Cs₄SnPbCl₁₂ (P4/mmm) was studied in DFT (r2SCAN) (remark: doubtful: it includes the strain energy of another functional's geometry), where its enthalpy of formation equals -1.70 eV per atom.
MgPb₂Hg₃S₆ (P4/mmm) was studied in LAK (remark: doubtful: it includes the strain energy of another functional's geometry), where its enthalpy of formation equals -0.40 eV per atom.
Hf₂ZrCr₂N₅ (I4/mmm) was studied in rSCAN (remark: doubtful: it includes the strain energy of another functional's geometry), where its enthalpy of formation equals -1.50 eV per atom.
TiSi₄C₅ (R3m) was studied in PET-MAD-S 1.6+D3(BJ) (machine-learned potential), where its enthalpy of formation equals -0.30 eV per atom.
Within MACE-MPA-0 (machine-learned potential), LaYSc₂O₆ (P3̄m1) is found to have an enthalpy of formation of -3.65 eV per atom.
HfNbCN (R3m) was studied in revTPSS (remark: doubtful: it includes the strain energy of another functional's geometry), where its enthalpy of formation equals -1.25 eV per atom.
In₂NP (P6̄m2) was studied in PBE+D3(BJ), where its enthalpy of formation equals 0.61 eV per atom.
Within DFT (PBE), H₂SnMoO₆ (R3̄) is found to have an enthalpy of formation of -1.24 eV per atom.
Measurements on ZrC (cubic, NaCl-type, Fm-3m) find a formation enthalpy of -202.1 kJ/mol. ZrC (P6₃mc) was studied in DFT (PBEsol), where its enthalpy of formation equals -0.30 eV per atom.
ZrOS (P3m1) was studied in DFT (LDA), where its enthalpy of formation equals -2.60 eV per atom.
Within DFT (r2SCAN), NaV₂O₅ (Cmcm) is found to have an enthalpy of formation of -2.55 eV per atom.
Within DFT (r2SCAN), SnZnHgTe3 (Imm2) is found to have an enthalpy of formation of -0.19 eV per atom.
Au₂MnSiO₄ (Pc) was studied in PBE+U, where its enthalpy of formation equals -1.68 eV per atom.
Within DFT (r2SCAN), BaMnIrAs2 (I-4m2) (remark: doubtful: it includes the strain energy of another functional's geometry) is found to have an enthalpy of formation of -0.78 eV per atom.
Within MACE-MPA-0 (machine-learned potential), Ba₂TiRuO₆ (Fm3̄m) is found to have an enthalpy of formation of -2.57 eV per atom.
Within DFT (PBE), TaNbV₂N₄ (Pm) is found to have an enthalpy of formation of -1.13 eV per atom.
Within optB86b-vdW, ZrTa3Si4 (Pm) (remark: doubtful: it includes the strain energy of another functional's geometry) is found to have an enthalpy of formation of -0.51 eV per atom.
Within rSCAN, Ga₂PBr (R3m) (remark: doubtful: it includes the strain energy of another functional's geometry) is found to have an enthalpy of formation of -0.34 eV per atom.
Within PBE+U, Co₂InFeO₅ (P6₃/mmc) is found to have an enthalpy of formation of -1.59 eV per atom.
FeCo₄Ni₃ (P3m1) was studied in PET-OMat-S (machine-learned potential), where its enthalpy of formation equals 0.02 eV per atom.
Mg₃ZnO₄ (Pmm2) was studied in DFT (PBEsol), where its enthalpy of formation equals -2.43 eV per atom.
NbRu₂IrO₈ (Imm2) was studied in MACE-MPA-0 (machine-learned potential), where its enthalpy of formation equals -1.47 eV per atom.
Within DFT (PBE), CsYCr2O6 (P4/mmm) is found to have an enthalpy of formation of -2.07 eV per atom.
Sn₂S₃Se (P3m1) was studied in SevenNet-l3i5+D3(BJ) (machine-learned potential), where its enthalpy of formation equals -0.49 eV per atom.
K4InTaCl12 (R-3m) was studied in PET-MAD-S 1.6 (machine-learned potential), where its enthalpy of formation equals -1.88 eV per atom.
BaCa₂F₆ (P3̄m1) (P3̄m1 ordering, 17% unlike pairs) was studied in DFT (PBE) (remark: doubtful: it includes the strain energy of another functional's geometry), where its enthalpy of formation equals -3.84 eV per atom.
monoclinic GaInO₃ (C2/m) was studied in DFT (PBE), where its enthalpy of formation equals -1.72 eV per atom.
Fe₅CoTe₆ (P3̄m1) was studied in DFT (PBEsol) (remark: doubtful: it includes the strain energy of another functional's geometry), where its enthalpy of formation equals 0.00 eV per atom.
IrHf₂NbO₈ (Cmm2) was studied in DFT (PBEsol) (remark: doubtful: it includes the strain energy of another functional's geometry), where its enthalpy of formation equals -2.62 eV per atom.
Ni₆Ga₆Sb (Immm) was studied in DFT (PBE), where its enthalpy of formation equals -0.24 eV per atom.
Within DFT (PBE), YBa₂NbO₆ (P4/mmm) is found to have an enthalpy of formation of -3.02 eV per atom.
Within optB86b-vdW, TaNb₂AsO₁₀ (Pm) (remark: doubtful: it includes the strain energy of another functional's geometry) is found to have an enthalpy of formation of -2.39 eV per atom.